DFT results

When TaI$_2$(ads) → TaI(ads) + I(ads) on Si-terminated TaSi$_2$(10$\bar{1}$2) is calculated with RPBE//rev-vdW-DF2 (remark: this method puts whole depositions too far uphill; the surface itself rearranges), the reaction energy (each species adsorbed separately) is -0.42 eV.